Computed values

At the level of a mean-field microkinetic model on r²SCAN+rVV10//rev-vdW-DF2 (worse than guessing on published processes), thermal ALD of TiSi2 on Si/Ti-terminated C54-TiSi2(131) (axes a < b < c) from Ti(N(CH3)2)4, then SiH3CH3 (doses: 10 Pa for 2 s then 100 Pa for 10 s, with 5 s purges) (remark: this model missed its lab check; the model has no sink for the precursor's carbon, so any that stays limits growth; saturation is unsure, as dense layers rebuild the surface; no growth of TiSi2, with solid C favoured; that may be false, as this functional puts deposition too far uphill) shows a net growth per cycle (GPC) of Si at 200 °C of 0.00 atoms/nm² and a net growth per cycle (GPC) of Ti at 200 °C of 0.00 atoms/nm².
At the level of a mean-field microkinetic model on RPBE//rev-vdW-DF2 (worse than guessing on published processes), thermal ALD of Ti5Si3 on Si/Ti-terminated Ti5Si3(0001) from Ti(N(CH3)2)2Cl2, then SiHCl3, then H2 (doses: 10 Pa for 2 s then 100 Pa for 10 s then 100 Pa for 10 s, with 5 s purges) (remark: this model missed its lab check; growth from the precursor alone may be false; the model has no sink for the precursor's carbon, so any that stays limits growth; some by-products' volatility is assumed; etching; that may be false, as this functional puts deposition too far uphill; the amount may depend on the film's assumed reach) shows a net growth per cycle (GPC) of Si at 300 °C of -5.6 atoms/nm² and a net growth per cycle (GPC) of Ti at 300 °C of -9.4 atoms/nm².